Computed values

With r2SCAN+rVV10, we obtain for Rb2BeSiTe2Se2 (space group Cc, No. 9) a magnetization M of 0.00 μ_B/atom.

With r2SCAN+rVV10, we obtain for ZnIn2SnN4 (space group Pmn2_1, No. 31) an atomic volume of 14.4 Å³/atom.